With r²SCAN, we obtain for tetragonal palladium indium bismuth telluride Pd₇InBi₂Te₂ in I4/mmm a volume-normalised absorption cross-section of a small spherical particle in water over 400–700 nm of 21 μm²/μm³ and a volume-normalised absorption cross-section of a small spherical particle in water over 700–1350 nm of 3.7 μm²/μm³.

With r²SCAN, we obtain for BaCaAuSi3 in Fmmm a volume-normalised absorption cross-section of a small spherical particle in water over 400–700 nm of 10 μm²/μm³ and a volume-normalised absorption cross-section of a small spherical particle in water over 700–1350 nm of 5.6 μm²/μm³.

Calculations on tetragonal ordered RuSn₀.₅Si₀.₅ in P4/mmm with r²SCAN yield a volume-normalised absorption cross-section of a small spherical particle in water over 400–700 nm of 14 μm²/μm³ and a volume-normalised absorption cross-section of a small spherical particle in water over 700–1350 nm of 7.3 μm²/μm³.

With r²SCAN, we obtain for tetragonal Ca-Mg-Zn compound Ca₅MgZn₂ in I4/mcm a volume-normalised absorption cross-section of a small spherical particle in water over 400–700 nm of 70 μm²/μm³ and a volume-normalised absorption cross-section of a small spherical particle in water over 700–1350 nm of 4.4 μm²/μm³.

Calculations on orthorhombic lanthanum zinc germanide La₂Zn₃Ge₄ in Cmce with r²SCAN yield a volume-normalised absorption cross-section of a small spherical particle in water over 400–700 nm of 12 μm²/μm³ and a volume-normalised absorption cross-section of a small spherical particle in water over 700–1350 nm of 3.9 μm²/μm³.

Calculations on monoclinic BiLa₄Sb₂Te in P2/m with r2SCAN+rVV10 yield a volume-normalised absorption cross-section of a small spherical particle in water over 400–700 nm of 11 μm²/μm³ and a volume-normalised absorption cross-section of a small spherical particle in water over 700–1350 nm of 3.3 μm²/μm³.

With r²SCAN, we obtain for tetragonal Sc-Pt-Al compound Sc₅Pt₄Al in P4/mmm a volume-normalised absorption cross-section of a small spherical particle in water over 400–700 nm of 27 μm²/μm³ and a volume-normalised absorption cross-section of a small spherical particle in water over 700–1350 nm of 6.6 μm²/μm³.

Calculations on La4AgIn12 in Im-3m with r²SCAN yield a volume-normalised absorption cross-section of a small spherical particle in water over 400–700 nm of 17 μm²/μm³ and a volume-normalised absorption cross-section of a small spherical particle in water over 700–1350 nm of 3.1 μm²/μm³.

Calculations on tetragonal Ti-Cr-Ru compound Ti₂CrRu in P4/mmm with r²SCAN yield a volume-normalised absorption cross-section of a small spherical particle in water over 400–700 nm of 8.3 μm²/μm³ and a volume-normalised absorption cross-section of a small spherical particle in water over 700–1350 nm of 4.2 μm²/μm³.

Calculations on monoclinic La-Pd-Zn compound La₃Pd₂Zn₄ in C2/m with r²SCAN yield a volume-normalised absorption cross-section of a small spherical particle in water over 400–700 nm of 29 μm²/μm³ and a volume-normalised absorption cross-section of a small spherical particle in water over 700–1350 nm of 3.5 μm²/μm³.

Calculations on tetragonal Sr₆P₃O₂ in I4/mmm with r2SCAN+rVV10 yield a volume-normalised absorption cross-section of a small spherical particle in water over 400–700 nm of 2.7 μm²/μm³ and a volume-normalised absorption cross-section of a small spherical particle in water over 700–1350 nm of 7.6 μm²/μm³.

With r²SCAN, we obtain for Ag7Zn5In in Imm2 a volume-normalised absorption cross-section of a small spherical particle in water over 400–700 nm of 10 μm²/μm³ and a volume-normalised absorption cross-section of a small spherical particle in water over 700–1350 nm of 2.5 μm²/μm³.

Calculations on tetragonal Ba-Pb compound Ba₅Pb₃ in I4/mcm with r²SCAN yield a volume-normalised absorption cross-section of a small spherical particle in water over 400–700 nm of 19 μm²/μm³ and a volume-normalised absorption cross-section of a small spherical particle in water over 700–1350 nm of 4.1 μm²/μm³.

Calculations on Cu12AuGa3 in P4/mmm with r²SCAN yield a volume-normalised absorption cross-section of a small spherical particle in water over 400–700 nm of 25 μm²/μm³ and a volume-normalised absorption cross-section of a small spherical particle in water over 700–1350 nm of 1.5 μm²/μm³.

With r²SCAN, we obtain for tetragonal ordered NbGa₁.₅Al₁.₅ in P4̄m2 a volume-normalised absorption cross-section of a small spherical particle in water over 400–700 nm of 6.5 μm²/μm³ and a volume-normalised absorption cross-section of a small spherical particle in water over 700–1350 nm of 1.8 μm²/μm³.

With r²SCAN, we obtain for La2RhIn in Cmcm a volume-normalised absorption cross-section of a small spherical particle in water over 400–700 nm of 17 μm²/μm³ and a volume-normalised absorption cross-section of a small spherical particle in water over 700–1350 nm of 7.2 μm²/μm³.

With r²SCAN, we obtain for tetragonal W-Ni-Zn compound WNi₅Zn₄ in P4/mmm a volume-normalised absorption cross-section of a small spherical particle in water over 400–700 nm of 20 μm²/μm³ and a volume-normalised absorption cross-section of a small spherical particle in water over 700–1350 nm of 4.7 μm²/μm³.

With r²SCAN, we obtain for orthorhombic strontium gallium aluminum germanide SrGa₂AlGe in Imm2 a volume-normalised absorption cross-section of a small spherical particle in water over 400–700 nm of 11 μm²/μm³ and a volume-normalised absorption cross-section of a small spherical particle in water over 700–1350 nm of 3.6 μm²/μm³.

Calculations on monoclinic magnesium palladium boride MgPd₃B in Cc with r²SCAN yield a volume-normalised absorption cross-section of a small spherical particle in water over 400–700 nm of 19 μm²/μm³ and a volume-normalised absorption cross-section of a small spherical particle in water over 700–1350 nm of 6.0 μm²/μm³.

With r²SCAN, we obtain for Cr2NiRh in P4/mmm a volume-normalised absorption cross-section of a small spherical particle in water over 400–700 nm of 8.4 μm²/μm³ and a volume-normalised absorption cross-section of a small spherical particle in water over 700–1350 nm of 4.3 μm²/μm³.

Calculations on cubic Ti-Sn compound Ti₃Sn in Pm3̄n with r²SCAN yield a volume-normalised absorption cross-section of a small spherical particle in water over 400–700 nm of 15 μm²/μm³ and a volume-normalised absorption cross-section of a small spherical particle in water over 700–1350 nm of 4.7 μm²/μm³.

With r²SCAN, we obtain for orthorhombic Tb-Zn compound Tb₃Zn₁₁ in Immm a volume-normalised absorption cross-section of a small spherical particle in water over 400–700 nm of 15 μm²/μm³ and a volume-normalised absorption cross-section of a small spherical particle in water over 700–1350 nm of 4.6 μm²/μm³.

Calculations on orthorhombic copper nickel rhodium sulfide CuNiRhS₄ in Imma with r²SCAN yield a volume-normalised absorption cross-section of a small spherical particle in water over 400–700 nm of 12 μm²/μm³ and a volume-normalised absorption cross-section of a small spherical particle in water over 700–1350 nm of 5.6 μm²/μm³.

Calculations on rhombohedral Y-Ir-Cu compound Y₂Ir₃Cu in R3̄m with r²SCAN yield a volume-normalised absorption cross-section of a small spherical particle in water over 400–700 nm of 14 μm²/μm³ and a volume-normalised absorption cross-section of a small spherical particle in water over 700–1350 nm of 4.6 μm²/μm³.